Calculated properties

Compound	Symmetry	Case	Functional	Lattice thermal conductivity along c at 100 K by the Boltzmann equation in r2SCAN [W/(m K)]
O6 Sb1 Sc1 Sr2	P2_1/c	temperature: 100	r2SCAN meta-GGA	10.66
Al1 C1 O1 Sc1	P6_3mc	temperature: 100	r2SCAN meta-GGA	169.65
Ag2 Al1 B1 S4	I-4	temperature: 100	r2SCAN+rVV10	3.34